Computed values

* Hf2Zr2C3Cl2 in R-3m: r2SCAN+D4 formation enthalpy -1.46 eV/atom
* HfTe4 in P21/m: vdW-DF3-opt2 formation enthalpy -0.47 eV/atom
* Sc11TiO16 in I4/mmm: r2SCAN meta-GGA formation enthalpy -3.43 eV/atom
* MgTiNi₂Bi₂ in R3m: r2SCAN meta-GGA formation enthalpy -0.31 eV/atom
* LiTi8C7O2 in P-3m1: r2SCAN meta-GGA formation enthalpy -1.41 eV/atom
* V₆NiSi in Pm-3: r2SCAN meta-GGA formation enthalpy -0.31 eV/atom
* Ca₂YN₂ in P-3m1: r2SCAN meta-GGA formation enthalpy -1.31 eV/atom
* SrSn₂As₂ in R-3m: r2SCAN meta-GGA formation enthalpy -0.64 eV/atom
* Zn₁₀Si₉As₁₂P₄Te₄ in I-4: r2SCANh formation enthalpy -0.32 eV/atom
* Ni3MnO4 in Cmmm: r2SCAN+U formation enthalpy -1.41 eV/atom
* ordered Sr₀.₅Ca₀.₅MnBiH in Pmma: HSE06 hybrid DFT formation enthalpy -0.58 eV/atom
* ScRh₃C in Pm-3m: SCAN formation enthalpy -0.56 eV/atom
* SnTe in P213: r2SCAN meta-GGA formation enthalpy -0.24 eV/atom [expt.: SnTe (Fm-3m): formation enthalpy -15.04 kcal/mol]
* HfBi in P4/nmm: r2SCAN+D4 formation enthalpy -0.24 eV/atom
* ordered Mg₀.₂Zn₀.₈S in P3m1: r2SCAN meta-GGA formation enthalpy -1.10 eV/atom
* MgPdF₆ in P312: r2SCAN meta-GGA formation enthalpy -2.36 eV/atom
* RbAg₃Au₂ in Cmcm: r2SCAN meta-GGA formation enthalpy -0.09 eV/atom
* Ca₂CrRe₂O₁₂ in C2/c: r2SCAN meta-GGA formation enthalpy -2.26 eV/atom
* Ba₂HgTaO₆ in Fm-3m: r2SCAN meta-GGA formation enthalpy -2.45 eV/atom
* Y3Pd7Au2 in P4/mmm: r2SCAN+rVV10 formation enthalpy -0.90 eV/atom
* HfTaIr6B8 in P-6: r2SCAN meta-GGA formation enthalpy -0.45 eV/atom
* AuInSiTe₄ in P222: r2SCAN meta-GGA formation enthalpy -0.20 eV/atom
* LiBeF₃ in C2/c: r2SCAN meta-GGA formation enthalpy -3.38 eV/atom [expt.: LiBeF3 (phase not stated): formation enthalpy -394.5 kcal/mol (298 K)]
* hexagonal diamond Si: r2SCAN meta-GGA formation enthalpy 0.01 eV/atom